Calculated properties

compound  system  theory  remark  O K-edge XANES onset energy at σ = 0.25 Mb [eV]  centre of gravity of the oxygen K-edge X-ray absorption spectrum over 528–548 eV [eV]  O K-edge XANES peak energy (peak 1 of 3) [eV]  energy of the 2nd of 3 peaks in the O K-edge XANES [eV]  O K-edge XAS peak energy E_peak (3rd of 3) [eV]
InGaZnO4 quenched into the amorphous state at 3 K ps⁻¹  O atom (neighbours Ga at 1.83 Å (which has 4 O), Zn at 2.11 Å (5 O), In at 2.24 Å (6 O), In at 2.33 Å (6 O)), defect-free, quenched sample 6, 1 eV broadening, energy scale calibrated to ZnO's measured peak  r²SCAN with half a core hole  such values missed their lab check; a learned potential made the glass  532.44  538.53  534.9  537.5  545.1